DFT results

compound  space group  method  result
Pu5Si3  I4/mcm, No. 140  r²SCAN  ρλ product along the least favorable axis 65.4 ×10⁻¹⁶ Ω m²; transport spin polarisation -49 %
Y3GaSi3  Imm2, No. 44  r²SCAN  ρλ product along the least favorable axis 41.7 ×10⁻¹⁶ Ω m²
YNbGe  P4/nmm  r²SCAN  ρλ product along the least favorable axis 48.0 ×10⁻¹⁶ Ω m²; transport spin polarisation 24 %
Sr3Pd3In8  Immm, No. 71  r²SCAN  ρλ product along the least favorable axis 35.4 ×10⁻¹⁶ Ω m²
BaPt2Ga2  Fddd, No. 70  r²SCAN  ρλ product along the least favorable axis 63.4 ×10⁻¹⁶ Ω m²
Ag5AuZn2  Pbam, No. 55  r²SCAN  ρλ product along the least favorable axis 12.1 ×10⁻¹⁶ Ω m²
Ni2RhTe4  P-1, No. 2  r²SCAN  ρλ product along the least favorable axis 32.6 ×10⁻¹⁶ Ω m²
Ca4CrCo2C5  C2/m, No. 12  r²SCAN  ρλ product along the least favorable axis 207 ×10⁻¹⁶ Ω m²
CaAg3  R-3m, No. 166  r²SCAN  ρλ product along the least favorable axis 17.8 ×10⁻¹⁶ Ω m²
CaLa3Ga4  P4/mmm, No. 123  r²SCAN  ρλ product along the least favorable axis 20.1 ×10⁻¹⁶ Ω m²
BaCa2Ag  Cmcm, No. 63  r²SCAN  ρλ product along the least favorable axis 27.9 ×10⁻¹⁶ Ω m²; transport spin polarisation 7 %
Mn3PdAl4  Pmmm, No. 47  r²SCAN  ρλ product along the least favorable axis 34.9 ×10⁻¹⁶ Ω m²
Ca6CuAg2  Immm, No. 71  r²SCAN  ρλ product along the least favorable axis 25.9 ×10⁻¹⁶ Ω m²
TbPdIn  P-62m  r²SCAN  ρλ product along the least favorable axis 24.1 ×10⁻¹⁶ Ω m²
La2MgZn4In3  P-4m2, No. 115  r²SCAN  ρλ product along the least favorable axis 30.3 ×10⁻¹⁶ Ω m²
BaNiRhSb2  I-4m2, No. 119  r²SCAN  ρλ product along the least favorable axis 22.0 ×10⁻¹⁶ Ω m²
BaPdAgIn  R3m, No. 160  r²SCAN  ρλ product along the least favorable axis 41.2 ×10⁻¹⁶ Ω m²
TbNi4B  P6/mmm, No. 191  r²SCAN  ρλ product along the least favorable axis 26.6 ×10⁻¹⁶ Ω m²
MgRh2PdC  P4/mmm  r²SCAN  ρλ product along the least favorable axis 49.0 ×10⁻¹⁶ Ω m²
SrCaSi3  Cmcm, No. 63  r²SCAN  ρλ product along the least favorable axis 74.0 ×10⁻¹⁶ Ω m²
ScPdAl3  Pnma, No. 62  r²SCAN  ρλ product along the least favorable axis 40.3 ×10⁻¹⁶ Ω m²
Mg5AuIn2  Pbam, No. 55  r²SCAN  ρλ product along the least favorable axis 15.2 ×10⁻¹⁶ Ω m²
Cu4Au3Zn4  Immm, No. 71  r²SCAN  ρλ product along the least favorable axis 11.3 ×10⁻¹⁶ Ω m²
V3Pd4  P6/mmm, No. 191  r²SCAN  ρλ product along the least favorable axis 11.5 ×10⁻¹⁶ Ω m²